formula & case & functional & remark & stable charge with the Fermi level at the VBM of Ge [e] & stable charge with the Fermi level at the CBM of Ge [e] \\
\hline
V_Ge near the GeO2/Ge(001) interface & 8.4 Å into the Ge from interface 2, at a site bonded to 4 Ge & hybrid DFT (HSE06) & one site in one model; shallow levels aren't counted & 0.00 & -3 \\
a Ge dangling bond (backed by three Ge) with N in place of the Ge near the interface of SiO2 on Ge(001) & 1.0 Å into the Ge from interface 2 & TASK & one site in one model; shallow levels aren't counted & 0.00 & -1 \\